With r2SCAN meta-GGA, we obtain for high-temperature hexagonal BaAl2O4 a frequency of the strongest Raman-active phonon of 63 cm-1, an area percentage of the strongest Raman peak of 24, a scattering efficiency of the strongest Raman-active phonon of 28 ×10⁻⁹ per cm per sr, a Raman efficiency summed over all modes of 110 ×10⁻⁹ per cm per sr and an orientationally averaged clamped-ion permittivity of 2.86.